Ga₂Te₅ (312) surface (P4/mcc)
functional: r²SCAN+rVV10
remark: perhaps lowered by a distortion
surface energy σ: 0.26 J/m^2

GaAlSiO4 (Pna21)
functional: HSE06 hybrid DFT
calculated energy band gap: 3.80 eV

ilmenite-type MgGeO₃ (R3̄), temperature: 300
functional: r2SCAN meta-GGA
lattice thermal conductivity along the c axis at 300 K (BTE, r2SCAN): 14.68 W m-1 K-1

W₃O₇N (Amm2)
functional: r2SCAN meta-GGA
shear modulus: 94 GPa
Young's modulus: 246 GPa

TaC (P63/mmc)
functional: r2SCAN meta-GGA
net magnetic moment μ: 0.00 Bohr magnetons per atom

Mg₂ZnO₃ (P3̄m1)
functional: r2SCAN meta-GGA
volume: 9.4 Å3/atom

AgSn₂TeSe₂ (I4/mmm)
functional: r2SCAN meta-GGA
mass density: 6.63 g/cm³
E_coh per atom: 3.08 eV per atom
DOS at EF: 0.321 per eV per atom

KV₄O₁₀F (Cm)
functional: r2SCAN meta-GGA
shear modulus: 27 GPa
Young's modulus: 65 GPa

PbGa₂O₅ (Cmcm)
functional: HSE06 hybrid DFT
volume: 12.4 Å3/atom

TiV₂O₆ (P4₂/mnm)
functional: HSE06, on the structure from r²SCAN+U
electronic dielectric constant: 7.14

BaCaZn₂O₄ (Cm)
functional: r2SCAN meta-GGA
shear modulus: 44.6 GPa
Young's modulus: 117 GPa

CuSn₂SbTe₄ (R3m), carriers: holes, per-atom: 0.05
functional: DFT (PBEsol)
superconducting critical temperature Tc at a hole concentration of 0.05 per atom: 1.3 K
superconducting transition temperature from anisotropic theory with 0.05 holes per atom: 1.6 K
EPC constant λ for p-type doping of 0.05 holes/atom: 0.56
logarithmically averaged phonon frequency ωln for hole doping of 0.05 per atom: 6.7 meV

CaCoTi2O6 (P42/nmc)
functional: r²SCAN+U
shear modulus: 117 GPa
Young's modulus: 297 GPa

Cs₂RbBiTe₃ (110) surface (P2₁3)
functional: r²SCAN+rVV10
surface energy σ: 0.24 J/m^2

Ti₆PtPb (P4̄m2)
functional: r2SCAN meta-GGA
mass density: 8.36 g/cm³
E_compound − E_competing phases: 28 meV per atom
E_coh per atom: 4.99 eV per atom
DOS at EF: 0.68 per eV per atom

KNaCu₆S₄ (0001) surface (R3̄m)
functional: r2SCAN meta-GGA
remark: may be polar
surface energy σ: 0.63 J/m^2

Mg₄GaB₄N (P3̄m1)
functional: r2SCAN meta-GGA
ΔHf: -0.25 eV per atom

TlCu₂TaTe₄ (C2), temperature: 600, bands: hse06, carriers: holes, doping: 19
functional: AMSET without the carriers' screening of phonons (r²SCAN's bands fitted to HSE06's, with spin-orbit coupling)
Seebeck coefficient calculated with AMSET at 600 K and a hole concentration of 10¹⁹ cm⁻³: 417 μV K⁻¹
peak thermoelectric power factor (PF) for holes calculated with AMSET at 600 K: 4.9 μW/(cm K²)
maximum p-type power factor along the best axis at 600 K from AMSET: 6.4 μW/(cm K²)
ratio of the maximum p-type power factor along the best axis to the worst-axis power factor at the same carrier concentration (AMSET, 600 K): 2.2
peak p-type ZT at 600 K with an assumed lattice thermal conductivity: 0.24

pyrochlore Lu₂Ti₂O₇
functional: r2SCAN meta-GGA
bulk modulus: 211 GPa

GaAl4P5 (Imm2)
functional: HSE06 hybrid DFT
lattice thermal conductivity along the a axis at 300 K from the Boltzmann transport equation with HSE06: 56.38 W m-1 K-1
lattice thermal conductivity along the b axis at 300 K from the Boltzmann transport equation with HSE06: 35.33 W m-1 K-1
phonon thermal conductivity along c at 300 K from Boltzmann transport calculations with the HSE06 hybrid functional: 43.07 W m-1 K-1
mean free path above which phonons carry half of the heat at 300 K (Boltzmann transport, HSE06): 309.7 nm
orientation-averaged phonon thermal conductivity at 300 K excluding phonon-isotope scattering (BTE with the HSE06 hybrid functional): 45.65 W m-1 K-1
HSE06-BTE ratio of four-phonon to total scattering for heat-conducting modes at T = 300 K: 5.8 %

NaCuO (I4/mmm)
functional: r²SCAN+U
mass density: 3.80 g/cm³
E_compound − E_competing phases: -57 meV per atom

Ba2CeS4 (Pbam)
functional: AMSET without the carriers' screening of phonons (r²SCAN's bands fitted to HSE06's, with spin-orbit coupling)
Fröhlich scattering fraction for electrons in the impurity-free crystal at 900 K: 99 %
AMSET peak σS² along the most favourable axis divided by σS² along the least favourable axis at equal n-type doping and 900 K: 18.8
n-type PF_max at 900 K (AMSET, best axis): 1.3 μW/(cm K²)
AMSET n-type conductivity at 900 K for n = 10¹⁹ cm⁻³: 0.00 S/cm
μe (n = 10¹⁹ cm⁻³, 900 K, AMSET): 0.0 cm2/V·s

TaNbN2 (P63/mmc)
functional: r2SCAN meta-GGA
volume: 10.8 Å3/atom

TaP (I41md)
functional: r²SCAN, harmonic
highest r2SCAN phonon frequency: 432 cm⁻¹
r2SCAN frequency of the softest cell-doubling mode (imaginary shown as negative): 76 cm⁻¹
ratio of the upper to the lower edge of the first phononic band gap (r2SCAN, 1 if gapless): 1.65